[r2SCAN-D4/SMD//B3LYP-D4] reaction in which ClO⁻ in water oxidizes the silicon–silicon bond of the Si model cluster SiH(OH)₂-SiH₃, 3 further explicit waters, etchant at 1 mol/L, an alternative to the lowest path found, one-step oxidation (remark: this method missed its lab check; rough, as a constrained structure stands in for a saddle; only the oxidant's O transfer was searched, and its Cl transfer may be much faster): Gibbs energy of activation at 25 °C taken as the largest increase from the reactants or any preceding minimum = 37.0 kJ mol⁻¹
[DFT-HSE06] bixbyite In₂O₃, nearest-neighbor Ti_In–v_O pair, on the In site with 6 O neighbours at a mean 2.19 Å, net spin 1 μB at charge +2 and 0 μB at charge +1, in a metastable form at charge +1 (remark: a lower state was found; one charge is never the lowest (negative U); the pair isn't bound at some charges; such energies were too low in their lab check): vertical absorption energy for exciting an electron from the defect at charge +1 to the conduction band = 0.63 eV
[rev-vdW-DF2] amorphous InGaZnO₄ with a surface OH density of 6.9 nm⁻², band of the scissor of CH2 bonded to C and N (mixed with the antisymmetric deformation of CH3 bonded to C; 2 modes per cell) at the reacting site before the step O-SiH2(NEt2)* + H2O → O-SiH2(OH)* + HNEt2 (earlier: SiH2(NEt2)2 binds at O-H and loses NEt2 as HNEt2), 1.2 nm² cell (remark: such values missed their lab check in r2SCAN+rVV10; one small patch, and a learned potential made the glass): intensity-weighted centroid of the harmonic frequencies = 1451 cm^-1
[DFT-r2SCAN] Sb₂Te₃, struck Te lattice atom, tetradymite structure, bonded to 3 Sb, 140-atom cell at 0 K, at r2SCAN+rVV10's lattice, kicked about 3° off the line of one of its bonds, towards that neighbour, 3° from pointing at a bonded neighbour, 53° from the c axis, on a line that passes 0.2 Å from the Sb atom 3.0 Å ahead, one trajectory after a recoil of 35.7 eV (remark: not checked against measurements): maximum potential energy along the trajectory relative to the perfect crystal = 18.92 eV
[HSE06 ΔSCF on r2SCAN geometries] amorphous mixed oxide of indium, gallium and zinc in the atomic proportions 2:1:3, O atom (of a hydroxyl; neighbours Zn at 2.05 Å (which has 4 O), In at 2.16 Å (5 O), In at 2.51 Å (6 O); H at 0.988 Å; 0.99 Å from the defect) at two interstitial H from a split H2 (charge 0; as one H on metal and a hydroxyl; the metals nearest to either H are Zn at 1.7 Å, Zn at 1.8 Å, Zn at 2.2 Å, In at 2.6 Å and In at 2.8 Å) (remark: a learned potential made the glass): O 1s BE shift vs. mean O BE of the defect-free film = 1.54 eV
[ωB97M-V//PBE0-D3(BJ)] the gas-phase reaction TaF5(NMe3) → TaF5 + NMe3 (remark: not checked against measurements): reaction free energy at 700 K and 1 bar = 27 kJ mol⁻¹
[HSE06-D3(BJ)//r2SCAN+rVV10 with a CCSD(T) cluster correction] β-Si₃N₄(0001) with a mixed termination of 6.0 NH₂ nm⁻² and 6.0 NH nm⁻², etch step (*N)2(*NH)SiCl + HF(g) → (*N)(*NH)SiClF + *NH (HF breaking the Si-N back bond (to *N)), 1.50 nm² cell (remark: r2SCAN+rVV10 missed its lab check on barriers; a higher saddle may lie on the way; the saddle covers only a later part of the step; the saddle covers only part of the step): reverse activation energy = 0.80 eV
[HSE06+D3(BJ)//r2SCAN+rVV10] cluster of 6 Pt atoms on the clean rutile TiO₂(110) surface, lowest form found, unreacted with the surface (remark: the same calculation in r2SCAN+rVV10 missed its lab check; depends on the slab's thickness): energy gain per atom on clustering of isolated adatoms (positive if clustering is favorable) = 1.65 eV, cluster binding energy per atom with respect to atoms in vacuum (> 0 if bound) = 3.93 eV, binding energy relative to separate adsorbed clusters of 4 and 2 atoms (positive if bound) = 2.58 eV
[optB88-vdW//rev-vdW-DF2] fluorine adatom on Si-terminated TaSi₂(101̄2) bearing 19.6 preadsorbed fluorine atoms per square nanometre, 1.53 nm² cell (remark: the same calculation in rev-vdW-DF2 missed its lab check on clean surfaces; the surface itself rearranges; the layer rearranges into a lower form than its reference; the layer has a lower arrangement that the search missed; may include a further rebuilding of the surface): adsorption energy (negative values indicate binding) = -5.27 eV, adsorption energy relative to that on the clean surface (positive = destabilized) = -0.19 eV
[r2SCAN+rVV10] bare 4H-SiC(11-20), O atom (bonded to H and C, and to Si of the surface) of intact adsorbed EtOH, coverage 0.93 per nm² (remark: at best metastable, as a reacted form is lower): bond distance R(O–H) = 1.02 Å, bond distance R(O–C) = 1.47 Å, interatomic distance of the O-Si bond (adsorbate to substrate) = 1.82 Å, height above the topmost non-hydrogen atom of the adsorbate-free surface = 1.3 Å
[DFT (LDA)] a bilayer of ZrSSe (S-Zr-Se from the bottom) on ZrSSe (Se-Zr-S from the bottom) in AcB CaB stacking, sites lettered from the bottom, anions in capitals (remark: not checked against measurements): valence band edge E_v relative to the vacuum above the top surface = -5.929 eV, energy of the conduction band bottom with the top-side vacuum level set to zero = -5.509 eV
[r2SCAN+rVV10] hydroxylated monoclinic HfO2(-111), with 2.3 terminal OH and 2.3 bridging OH per nm², band of the O-H stretch of OH bonded to Hf (one mode per cell) at the reacting site before the step O-H* + MoF6 → O-MoF5* + HF, 1.3 nm² cell (remark: not checked against measurements; other bonds also changed, which the equation doesn't show): infrared intensity I_⊥ (per cell, field perpendicular to the surface plane) = 13 km/mol
[ωB97X-D3(BJ)] protonolysis reaction SiH₂FI(g) + HF(g) → SiH₂F₂(g) + HI(g): S(products) − S(reactants) at 298 K and 1 bar = -5.2 J/(mol K), zero-point energy difference (products minus reactants) = -4.9 kJ mol⁻¹
[DFT-HSE06] N on O's site with added H near the interface of amorphous Al2O3 on β-Ga2O3(-201), 3.3 Å into the β-Ga2O3 from interface 1 (remark: one site in one model; includes a wider rearrangement of the stack; an unsure charge correction; the passivant doesn't stay bonded at the defect; not checked against measurements): binding energy (positive if bound) relative to interstitial H 4.3 Å into the β-Ga2O3 (Fermi level at the VBM of β-Ga2O3) = -0.87 eV
[rev-vdW-DF2] Al(EtCp)(CH3)2 adsorbed on Al/Ru-terminated RuAl(110) (remark: this method missed its lab check; an adsorbate's ring lies on the surface, and has nearly left its metal): adsorption energy (negative values indicate binding) = -3.14 eV, E_f [reference phases: Al(s), CH₄(g), H₂(g)] = 5.06 eV
[r2SCAN with HSE06 band edges] ordered AlSb₀.₁₂₅As₀.₈₇₅ [No. 216], Rh_Al, an ordered alloy, on the 16e site with 3 As + 1 Sb neighbours at a mean 2.49 Å (remark: a charge may not be stable): highest stable charge state = 2 e
[DD-r2SCAN] wurtzite GaN [P63mc], B on Ga's site next to Ca on Ga's site, net spin 2 μB at charge +1 and 1 μB at charge 0 (remark: the same atoms are lower as another defect; such values missed their lab check): 1D effective phonon energy ħΩ, charge +1, +1/0 CCD = 32 meV, ΔE_rel at q = 0, initial geometry q = +1 = 0.68 eV, Huang–Rhys factor S for relaxation in charge state 0 from the geometry of charge state +1 = 17, 1D effective phonon energy ħΩ, charge 0, +1/0 CCD = 35 meV, PL band width W(0 K) for electron capture by the +1 state = 0.42 eV
[transition-state theory on HSE06-D3(BJ)//r2SCAN+rVV10] MgF₂(110), ligand transfer F* + HCOOH → HCOO* + HF, which hands HCOO to a top Mg atom (originally bonded to 5 F), 1.58 nm² cell (remark: r2SCAN+rVV10 missed its lab check on barriers; a lower path may exist): log10 of the reaction rate per free site (s⁻¹) from the gas at 1 Torr and 350 °C = 1.9, common logarithm of the elementary-step rate constant in s⁻¹ at 150 °C, referenced to the adsorbed state = -2.7, common logarithm of the elementary-step rate constant in s⁻¹ at 250 °C, referenced to the adsorbed state = 0.2, common logarithm of the elementary-step rate constant in s⁻¹ at 350 °C, referenced to the adsorbed state = 2.2
[a collision-limit estimate on ωB97M(2)//PBE0-D3(BJ)] gas-phase reaction Os(CO)5 → Os(CO)4 + CO (remark: not checked against measurements): upper-limit estimate of log10(k_∞ / s⁻¹) at T = 200 °C = -0.8, upper-limit estimate of log10(k_∞ / s⁻¹) at T = 300 °C = 2.5, upper-limit estimate of log10(k_∞ / s⁻¹) at T = 400 °C = 4.9
[harmonic transition-state theory on RPBE//rev-vdW-DF2] CH₃CH₂I* → CH₂CH₂I* + H* on Ru(0001) with 3.1 Me-amd per nm², 1.59 nm² cell, Me-amd: N,N'-dimethylacetamidinate (remark: any barrier to entering the layer is left out; only an estimate, as no saddle converged; may be too fast, as any rise to the separated fragments isn't counted; a reactant or product has no intact minimum; further bonds break past the saddle): log10 of the reactive sticking coefficient at 300 °C, neglecting site blocking by the layer = -25.7
[HSE06 on r2SCAN+rVV10 geometries] substitutional silicon at the Hf site in the 180° polarization domain wall lying on (010) in Pca2_1 Hf₀.₅Zr₀.₅O₂, with the tetragonal pattern kept and the polar layers in register, cations ordered in planes that alternate along c, at -1% biaxial strain across the polar axis, charge 0, defect at (0, 0, 0) of the non-polar parent's cell, one defect per 53 Å² of wall, wall moving with oxygen staying in its cation tetrahedron (remark: not checked against measurements): ΔE‡ for motion of the undefected domain wall, same area of wall = 0.094 eV
[HSE06 ΔSCF on r2SCAN geometries] amorphous oxide of In and Zn in the atomic ratio 1:2, O atom (neighbours Zn at 1.87 Å (which has 4 O), Zn at 2.05 Å (4 O), In at 2.12 Å (6 O), In at 2.13 Å (6 O); 3.88 Å from the defect) at an O vacancy holding one H (charge +1; as H on metal; the missing O was bonded to 5 Zn; nearest metals Zn at 1.9 Å, Zn at 2.0 Å, Zn at 2.1 Å, Zn at 2.4 Å and Zn at 2.5 Å) (remark: not checked against measurements; a learned potential made the glass; without the cell's charged background, about 0.2 eV higher per unit of positive charge): O 1s BE shift vs. mean O BE of the defect-free film = 0.05 eV
[HSE06 ΔSCF on r2SCAN geometries] amorphous mixed oxide of indium, gallium and zinc in the atomic proportions 5:1:6, O atom (neighbours Zn at 2.01 Å (which has 4 O), In at 2.09 Å (4 O), In at 2.24 Å (5 O), In at 2.30 Å (6 O); 2.6 Å from the defect) at an O vacancy holding one H (charge +1; as H on metal; the missing O was bonded to 3 In and 1 Zn; nearest metals Zn at 2.0 Å, In at 2.3 Å, In at 2.4 Å, In at 2.8 Å and In at 2.8 Å) (remark: not checked against measurements; a learned potential made the glass; without the cell's charged background, about 0.2 eV higher per unit of positive charge): O 1s BE shift vs. mean O BE of the defect-free film = 0.58 eV
[DFT-HSE06] zinc-blende GaSb [No. 216], Au_Ga: highest stable charge state = 0.00 e, lowest stable charge state = -2 e
[r2SCAN on r2SCAN+rVV10 geometries] amorphous Ta3N5, reaction Ta-N + HBr → Ta-Br + H-N of one molecule with one Ta-N bond, at one 2.12 Å bond picked as typical, with the attacked Ta bonded to 6 N, and the leaving N to 4 Ta at angles of 88°, 99° and 171° to the bond (remark: not checked against measurements; a learned potential made the glass; other bonds change too; the search is unsure in glasses with a metal): energy of the pre-reaction complex relative to the gas-phase molecule and the bare glass = 4.35 eV
[DD-PBE0 on HSE06 geometries] zinc-blende GaAs [No. 216], nearest-neighbor Si_As–v_Ga pair, charge -1, spin 1/2, about Cs symmetry, nucleus: As with 3 Ga at 2.42 to 2.46 Å, 3.74 Å from the atom with the most spin, mean of 2 alike (remark: this charge is never the stable one): arsenic-75 quadrupolar coupling constant C_Q = -42.8 MHz, net unpaired spin inside the atomic Voronoi polyhedron = 0.037 electrons
[DFT-r2SCAN] diffusion of the pair of substitutional Sb and a vacancy on Si sites along the (211) twin boundary in C11b MoSi2 (remark: not checked against measurements): segregation energy relative to the same defect in bulk MoSi₂ (negative = favourable) = -1.50 eV
[PBE0-D3(BJ)/SMD//B3LYP-D4] SiO₂ etching by aqueous OH⁻ plus N(CH₃)₄⁺ (cluster Si(OSiH₃)(OH)F-OSiH₃, Si-O bond broken), 3 further explicit waters, etchant at 1 mol/L, its parts already together, associative path (remark: this method missed its lab check): ΔG of the reactant complex vs. separated reactants (25 °C) = -35.4 kJ mol⁻¹, Gibbs free energy of the first transition state (Si-O bond formation and 2 H transfers) relative to the separated reactants at 25 °C = 26.5 kJ mol⁻¹, relative Gibbs energy of the intermediate adduct (25 °C, separated reactants taken as zero) = -22.9 kJ mol⁻¹, Gibbs energy of the Si–O cleavage transition state (TS2) at 25 °C measured from the reactants at infinite separation = 6.4 kJ mol⁻¹, G_rel of the product complex (25 °C, reference: infinitely separated reactants) = -32.5 kJ mol⁻¹
[DFT-PBEsol] a 6-atom Co cluster on bare hexagonal La2O3(0001), unreacted with the surface (remark: the same calculation in r2SCAN+rVV10 missed its lab check): ΔE(upright or heaped − flat-lying) = -0.83 eV
[PBEsol on HSE06 geometries] ZrSiO4 [I41/amd], N on O's site next to N on O's site, charge -1, spin 1/2, about C1 symmetry (remark: this charge is never the stable one): total spin population on the N atoms = 0.84 electrons, total spin population on the O atoms = 0.14 electrons, total spin population on the Si atoms = 0.02 electrons, total spin population on the Zr atoms = 0.01 electrons
[LAK on r2SCAN geometries] am-Ga₂O₃, O atom (bonded to 3 Ga; 3.96 Å from the defect) at interstitial H (charge +1; as a hydroxyl; nearest metals Ga at 2.4 Å, Ga at 2.4 Å, Ga at 2.5 Å, Ga at 2.5 Å and Ga at 2.6 Å) (remark: such values missed their lab check; a learned potential made the glass): nuclear quadrupole coupling constant C_Q of ¹⁷O = 6.11 MHz
[DFT-r2SCAN] YAl₃N₄ [No. 8], Cd_Y, an ordered alloy (remark: this charge state isn't settled): Cd–N nearest-neighbour bond length for charge +3 = 2.10 Å, off-center displacement of Cd (charge state +3) = 0.38 Å, Cd–N nearest-neighbour bond length for charge +2 = 2.05 Å, off-center displacement of Cd (charge state +2) = 0.60 Å, Cd–N nearest-neighbour bond length for charge 0 = 2.15 Å, off-center displacement of Cd (charge state 0) = 0.15 Å